| formula | space group | method | result |
|---|---|---|---|
| Ti₃Ni₂Pd₂As₄ | #6 | DFT-r2SCAN | average atomic basin volume of titanium from Bader analysis 10.3 Å^3; average atomic basin volume of nickel from Bader analysis 12.8 Å^3; average atomic basin volume of palladium from Bader analysis 17.4 Å^3; average atomic basin volume of arsenic from Bader analysis 19.9 Å^3 |
| SrYO(BO₃) | #62 | DFT-r2SCAN | bulk-to-shear modulus ratio 2.24; longitudinal sound velocity vL 6.12 km s⁻¹; S-wave velocity VS 3.24 km s⁻¹; Debye-averaged speed of sound 3.62 km s⁻¹; Debye temperature 451 K; minimum lattice thermal conductivity 1.2 W m-1 K-1 |
| CrNi₆Au | #123 | DFT-r2SCAN | atomic volume 11.6 Å³/atom |
| C₁₂H₁₂N₂O₄ | #9 | r²SCAN+rVV10 shifted to the HSE06 gap | direct absorption edge (α = 1 μm⁻¹) 4.52 eV; calculated energy difference ΔE (absorption onset minus band gap) 0.08 eV; direct absorption edge (α = 10 μm⁻¹) 4.52 eV; direct optical absorption coefficient α at λ = 589 nm 0.00 per μm; theoretical maximum power conversion efficiency of a 0.5 μm thick solar cell from direct absorption 0.0 % |